Simulation summary

## monoclinic HfO2 (P21/c), Mg on Hf's site next to Sc on Hf's site, charge 0, spin 1/2, about C1 symmetry, nucleus: Mg with 7 O at 2.00 to 2.44 Å, part of the defect, 2.44 Å from the atom with the most spin
PBEsol on HSE06 geometries results
spin-up minus spin-down electron count in the atom's Voronoi cell: 0.004 electrons